[DFT-PBE] sodium manganese chromium sulfide (Na₃MnCrS₅) in C2/m: formation energy = -0.88 eV/atom
[r2SCAN+rVV10] Cs₃Au₃SbAs in P2₁/m: density = 7.21 g/cm³, energy above competing phases = 3 meV/atom, cohesive energy = 3.02 eV/atom
[DFT-PBE] zinc manganese chromium oxide (ZnMnCr₂O₆) in R3: formation energy = -1.76 eV/atom
[DFT-r2SCAN] sodium silver iodide (Na₂AgI₄) in P1̄: computed least direct gap = 0.42 eV
[DFT-r2SCAN] zirconium titanium silicide (Zr₃Ti₂Si₃) in P6₃/mcm: formation energy = -0.89 eV/atom
[r2SCAN+U fit to orders, Monte Carlo] cesium manganese fluoride (CsMnF₄) in P4/mbm: Curie temperature by the fit to orders = 83 K [experimental value: CsMnF4 (phase not stated): Curie temperature = 21 K (magnetic measurements)]
[DFT (LDA)] ScNi₂Al₃ intermetallic in P6/mmm, compare: mixture: volume in LDA = 14.20 Å³ per atom, formation energy in LDA = -0.656 eV per atom
[DFT-r2SCAN] AgIrF7 in C2/m: computed least direct gap = 0.11 eV
[G₀W₀@r2SCAN, before the exciton] RbNa₂BO₃ in Pmmn: computed band gap by G0W0, before the exciton = 6.48 eV
[r2SCAN+rVV10] CsCa₄Bi₃ intermetallic in P4/mmm: volume = 42.3 Å³/atom
[r2SCAN+rVV10] NaAg₄S₂I in Cm: magnetic moment = 0.00 μB/atom
[r2SCAN+U] Rb2U3O10 in I4/mmm: volume = 15.3 Å³/atom